First-principles data

According to r²SCAN, MgCd$_{3}$SSe$_{3}$ (R3m) (biaxially strained by +1% in the (0001) plane) has a calculated minimum direct band gap of 1.397 eV.
At the GGA-PBEsol level, SrCaHf$_{2}$O$_{6}$ (Imm2) shows a calculated minimum direct band gap of 4.036 eV.
According to MACE-MPA-0 (machine-learned potential), AuInSb (R$\bar{3}$m) has a formation energy of -0.11 eV/atom.
According to r²SCAN, SnGe8Si3 (P3m1) (remark: without LO-TO splitting) has a highest optical phonon frequency at Γ of 394 1/cm.
At the PET-OMat-S (machine-learned potential) level, HfVSi$_{2}$O$_{7}$ (C2) shows a compression modulus of 149 GPa.
According to r2SCAN+rVV10, ScInBiO$_{2}$ (I4mm) (remark: doubtful: the cell and its end members may not have kept one structure) has an alloy formation enthalpy from the I4/mmm parent compounds Sc$_{2}$BiO$_{2}$ and In$_{2}$BiO$_{2}$ of 6.163 meV per atom.
According to GGA-PBEsol, TiCoNiAl (Pmmm) has a cell parameter a of 2.829 Å, a b-axis length of 4.076 Å, a unit-cell edge length c of 4.218 Å, a mass per unit volume of 6.571 g cm⁻³ and an average nearest-neighbor distance ⟨d$_{NN}$⟩ of 2.481 Å.
At the PBEsol+D3(BJ) level, potassium nitrite (Cm) shows a formation energy of -1.16 eV/atom. As measured, it has a formation enthalpy of -370.2 kJ/mol, or -0.9592 eV/atom (monoclinic, 298 K).
According to HSE06+D3(BJ), HgGaBr$_{4}$ (P$\bar{1}$) (under an applied pressure of 4.5 GPa) (remark: without LO-TO splitting) has a highest optical phonon frequency at Γ of 313 1/cm.
At the DFT-LDA level, L12 NbRh$_{3}$ (biaxially strained by -1% in the (111) plane) shows an electronic DOS in a window of about ±0.2 eV centered on the Fermi energy of 0.558 states/eV per atom and a mean carrier speed at the Fermi energy of 5.299 10⁵ m/s.
According to GGA-PBEsol, Na$_{2}$YScTe$_{4}$ (P2/m) has a compression modulus of 34 GPa.
At the HSE06+D3(BJ) level, Hf2N2AtBr (C2/c) shows a cell volume per atom of 22.6 Å^3/atom.
At the HSE level, Y$_{2}$NBi (P4/nmm) (biaxially strained by -2% in the (110) plane) shows a minimum optical phonon frequency ω$_{min}$ at the Γ point (imaginary modes negative) of 50.95 1/cm.
At the MACE-MPA-0 (machine-learned potential) level, Nb$_{10}$FeRe (I4/mmm) shows a formation energy of -0.06 eV/atom.
At the WC level, Ca$_{2}$MgY (P4mm) shows a calculated band gap E$_{g}$ of 0.00 eV.
According to HSE, Ti$_{2}$ZnIn (P4/mmm) has an elastic Debye temperature θ$_{D}$ of 377.0 K.
According to GGA-PBEsol, InSnSb (P63mc) (-1.2% uniaxial strain along [0001]) (remark: doubtful) has an electronic DOS in a window of about ±0.2 eV centered on the Fermi energy of 0.412 states/eV per atom.
According to Stillinger-Weber (force field), Cd$_{3}$Zn$_{2}$SeS$_{3}$Te (Cm) has a compression modulus of 67 GPa.
At the MACE-MPA-0 (machine-learned potential) level, MgHg4STe4 (I-4m2) (+1.5% biaxial strain in the (001) plane) shows a cell volume per atom of 34.8 Å^3/atom.
At the DD-PBE0 level, Cd5STe4 (I-4) shows a calculated minimum direct band gap of 1.251 eV.
According to PBEsol+DMFT, NiSbSe (Pmn2$_{1}$) has a largest screened d-shell local moment in the paramagnetic phase of 0.120 Bohr magnetons, a largest instantaneous d-shell magnetic moment of 1.017 Bohr magnetons and an effective mass enhancement of 1.261.
According to GGA-PBEsol, Hf$_{3}$TaPd$_{2}$Si$_{4}$ (Cm) has an isotropic aggregate V$_{P}$ of 5.445 km s⁻¹, a transverse acoustic velocity v$_{T}$ in polycrystalline form of 3.094 km s⁻¹ and an elastic Debye temperature θ$_{D}$ of 407.6 K.
At the r²SCAN level, MgCd$_{3}$S$_{2}$Se$_{2}$ (Fmm2) shows a hole effective mass m$_{h}$* harmonically averaged over directions of 0.415 m_e.
According to WC, NbIrAgPt (Pmmm) (lattice parameters set to NbIrRhPt values) has an electronic DOS in a window of about ±0.2 eV centered on the Fermi energy of 1.060 states/eV per atom and a mean carrier speed at the Fermi energy of 2.959 10⁵ m/s.
According to MS-PBEl, Ba$_{2}$HfOS$_{3}$ (Immm) has a calculated minimum direct band gap of 2.013 eV.
At the PBEsol+DMFT level, Sr$_{2}$NbO$_{4}$ (I4/mmm) (uniaxially strained by +2% along [110]) shows a largest screened d-shell local moment in the paramagnetic phase of 0.370 Bohr magnetons, a largest instantaneous d-shell magnetic moment of 1.492 Bohr magnetons and an effective mass enhancement of 1.400.
According to rev-vdW-DF2, B$_{3}$N$_{2}$As (P3m1) has an electronic DOS in a window of about ±0.2 eV centered on the Fermi energy of 0.081 states/eV per atom.
At the r²SCAN level, Pd$_{3}$PtSn$_{4}$ (Pm) (remark: without LO-TO splitting) shows a highest optical phonon frequency at Γ of 188 1/cm.
According to GGA-PBEsol, AgNaSn$_{2}$Cl$_{6}$ (R3) has a static dielectric constant ε$_{0}$ of 18.0.
At the r²SCAN level, GaBNP (P3m1) (under an applied pressure of 4 GPa) shows a cell parameter a of 3.164 Å, a unit-cell edge length c of 5.324 Å, a mass per unit volume of 4.514 g cm⁻³, an average nearest-neighbor distance ⟨d$_{NN}$⟩ of 1.769 Å, a shortest N nearest-neighbour distance of 1.577 Å and a longest N–neighbour distance in the first coordination sphere of 1.577 Å.
At the GGA-PBEsol level, magnesium orthogermanate (Fd$\bar{3}$m) shows a minimum optical phonon frequency ω$_{min}$ at the Γ point (imaginary modes negative) of 204.2 1/cm.
At the r²SCAN level, Pb$_{3}$HgTe$_{4}$ (R3m) shows a cell volume per atom of 43.7 Å^3/atom.